Computed values

Task: estimate the HSEsol result for Al on Si's site next to interstitial F in α-quartz SiO2 (space group P3221) (in its lowest form at each charge) (remark: not checked against measurements).
Answer: V_rel (q = -1, EF = VBM) 39.3 Å³ and Ω_rel for q = -1 with EF at the conduction-band minimum 22.6 Å³

Task: estimate the DD-r2SCAN result for Ga on the Si site neighboring P on the C site in 4H-SiC (minimum-energy configuration at every charge state) (remark: not checked against measurements).
Answer: V_rel (q = 0) 15.4 Å³, strain derivative of the formation energy in charge state 0 under tensile biaxial strain in the (001) plane -405 meV/%, strain sensitivity of the defect formation energy under [100] uniaxial tensile stress, signed minimum over orientations (q = 0) -175 meV/% and maximum ∂E_form/∂ε over orientations, uniaxial tension along [100] with lateral relaxation, charge state 0 -155 meV/%